Computed values

formula  theory  shortest I-Cu distance (adsorbate I, surface Cu) [angstrom]  d_max(C-Si) within the adsorbate [angstrom]  d_max(Si-I) within the adsorbate [angstrom]
SiI2(CH3)2 on the (111) surface of copper  rev-vdW-DF2  2.90  1.87  2.51